Computed values

compound, symmetry, method, remark, largest lasting magnetic moment of any d shell in the paramagnetic regime [μ_B], largest instantaneous d-electron local moment [μ_B]
BaSrZrMnO6, F-43m, PBEsol+DMFT, not the ground state, 2.948, 3.151